Si(001)-(2×1) surface terminated with hydrogen except at the reaction site, band of the rock of SiH3 bonded to Ge (2 modes per cell) at the reacting site after the step SiH3Cl(g) → SiH3* + Cl* (at the two atoms of one dimer (bare Ge and bare Ge)), 2.4 nm² cell | r2SCAN+rVV10 (remark: the product may have lower forms) | harmonic band position averaged over modes with intensities as weights 516 cm^-1 | harmonic vibrational frequency upon H-to-D isotopic substitution 384 cm^-1
beta-Si3N4 (P63/m), C on Si's site next to O on N's site, charge -2, C1 symmetry, local vibrational mode: the highest of 2 found about its light atoms, an asymmetric Si-O-Si stretch | RPBE at r2SCAN's lattice (remark: may lie within the host's longitudinal optical band) | harm. freq. 1143 cm^-1
amorphous SiO2 with 4.1 OH per nm², gain peak (mostly the antisymmetric deformation of CH3 bonded to N; the higher in wavenumber of 2 such) in the infrared difference spectrum (after less before, reacting groups only, field normal to the surface, 20 cm-1 line width) of the step O-H* + SiMe2(NMe2)2 → O-SiMe(NMe2)2* + CH4, 1.5 nm² cell | r2SCAN+rVV10 (remark: such values missed their lab check in r2SCAN+rVV10; one small patch, and a learned potential made the glass; the product may have lower forms) | harm. freq. 1499 cm^-1